Cs2PbBr4 (No. 12), +2% biaxial strain in the (010) plane, other dimensions held by DD-RSH-CAM → computed smallest direct gap 5.252 eV